Computed values

Crystal	Symmetry	Case	Method	Remark	Result
hydroxylated monoclinic HfO₂(1̄11) surface (2.3 terminal OH/nm², 2.3 bridging OH/nm²)	-	surface O atom (bonded to 3 Hf, and to Ta of the adsorbate; 1.3 Å below the adsorbate-free surface's top heavy atom) beside the adsorbed product of the step O-Ta(NtBu)(NEt2)2* + H2O → O-Ta(NtBu)(NEt2)(OH)* + HNEt2 (earlier: Ta(NtBu)(NEt2)3 binds at O-H and loses NEt2 as HNEt2), adsorbate coverage of 0.76 per nm²	HSE06 ΔSCF on r2SCAN+rVV10 geometries	its lab check passed, but had no case like this; the product may have lower forms	binding energy E_b of the oxygen 1s level with respect to the vacuum level of the surface without adsorbates (calibrated to one measured line) 535.52 eV; XPS chemical shift of O 1s from the substrate component 0.33 eV
α-cristobalite SiO₂(101) with a surface OCH₃ density of 4.9 nm⁻²	-	etch step (*O)3Si(OCH3) + HF(g) + NH3(g) → (*O)2SiF(OCH3) + *OH + NH3(g) (HF breaking the Si-O back bond, with NH3 as the proton's relay), in-plane cell area of 1.63 nm²	RPBE//r2SCAN+rVV10	r2SCAN+rVV10 missed its lab check on barriers	E_a (from the adsorbed state) 1.53 eV; transition-state energy relative to the separated reactants 1.22 eV; reverse barrier height measured from the adsorbed product state 0.00 eV
individual S atom on a defect-free, free-standing trigonal prismatic (1H) WSe₂ monolayer	-	as landed	r2SCAN+rVV10	-	guest harmonic frequency ω (highest mode, sheet held rigid) 405 1/cm
surface reaction BH₃_ads → BH₂_ads + H_ads on Ru(0001) with 11.8 × 10¹⁴ cm⁻² of preadsorbed O	-	A = 1.02 nm²	rev-vdW-DF2	-	d_TS(B-H), breaking bond 1.79 Å; magnitude of the imaginary vibrational wavenumber at the saddle point, slab kept rigid 396 1/cm; net QTAIM charge on the adsorbate in the transition state -0.04 e; ZPE(TS) − ZPE(reactant state) -0.08 eV
NiCp(NO) adsorbed on Al-terminated Ni2Al3(10-11)	-	-	detailed balance with unit sticking on RPBE//rev-vdW-DF2	the same calculation in rev-vdW-DF2 missed its lab check on binding energies; some starts fell apart, so it may be short-lived	log10 of the desorption rate constant in s⁻¹ at 200 °C -2.7; log10 of the desorption rate constant in s⁻¹ at 300 °C 0.8; log10 of the desorption rate constant in s⁻¹ at 400 °C 3.2
OH adsorbed on a β-Si₃N₄(101̄0) surface terminated with 4.5 NH₂ nm⁻² and 4.5 NH nm⁻²	-	adsorbed as the whole molecule, 0.76 per square nanometre	r2SCAN+rVV10	at best metastable, as a reacted form is lower in r2SCAN+rVV10; a bond of the surface opens	Bader net charge on the adsorbed molecule or its fragments -0.88 e; vacuum level shift upon adsorption 0.07 eV; size of the Hirshfeld-partitioned spin moment on the adsorbed species 0.00 μB
amorphous Al2O3 with 7.2 F per nm²	-	surface Al atom (bonded to 4 O and F, and to O of the adsorbate; 1.8 Å below the adsorbate-free surface's top heavy atom) beside intact adsorbed H2O2, coverage 0.90 per nm²	PBEsol ΔSCF on r2SCAN+rVV10 geometries	its lab check passed, but had no case like this; one small patch, and a learned potential made the glass; the surface is metastable, as it has a lower form; its calibration, in a metal, may not carry over; a bond of the surface opens	binding energy E_b of the aluminum 2p3/2 level with respect to the vacuum level of the surface without adsorbates (calibrated to one measured line) 81.56 eV
reaction AlH(hfac)* → Al(hfac)* + H* on Ir(111)	-	hfac: hexafluoroacetylacetonate	harmonic transition-state theory on optB88-vdW//rev-vdW-DF2	the same calculation in rev-vdW-DF2 missed its lab check on barriers; a bond is so stretched that an adsorbate may be little more than its pieces; no saddle was found on the path	log10 k_f(200 °C) in s⁻¹ 11.8; log10 k_f(300 °C) in s⁻¹ 12.1; log10 k_f(400 °C) in s⁻¹ 12.4
amorphous In-Ga mixed oxide with a molar In-to-Ga ratio of 2:1	-	O atom (bonded to 3 In and 1 Ga; 3.78 Å from the defect) at an O vacancy holding one H (charge -1; as H on metal; the missing O was bonded to 1 In and 2 Ga; nearest metals Ga at 1.8 Å, Ga at 2.0 Å, In at 2.4 Å, Ga at 2.8 Å and In at 3.1 Å)	r²SCAN	such values missed their lab check; a learned potential made the glass; it may ionize in a larger cell; metals trap two of the electrons, and in HSE06 such forms are almost never as stable as charge +1	¹⁷O quadrupolar coupling constant C_Q -2.07 MHz; electric field gradient asymmetry parameter 0.69
wurtzite GaN	P63mc	vacancy of Ga next to interstitial F, net spin 1 μB at charge -1 and 0 μB at charge -2	HISS + one-dimensional multiphonon theory with HSE06 coupling	from an extrapolated curve; other routes probably dominate; such values missed their lab check badly, and real capture can be far faster	direct multiphonon hole capture cross-section at 300 K, charge state -2 3.6e-22 cm²
(011̄2) surface of α-AlF₃ at its pentacoordinate site	-	reaction Al* + 3 F* + CF3COOH(g) → Al vacancy + AlF2(CF3COO)(g) + HF(g) at a top Al atom (originally bonded to 5 F), cell area 1.92 nm²	HSE06-D3(BJ)//r2SCAN+rVV10	r2SCAN+rVV10 missed its lab check on which materials etch	overall reaction energy per removed atom 5.00 eV
ALD surface step MoCl₄* + B* → MoCl₃* + BCl* on Mo(321) with 16.2 nm⁻² of preadsorbed B	-	A = 1.11 nm²	RPBE//rev-vdW-DF2	the search may have missed a lower arrangement of the layer; only an estimate, as no saddle converged	change in apparent activation energy relative to the clean surface, both measured from the gas phase 1.75 eV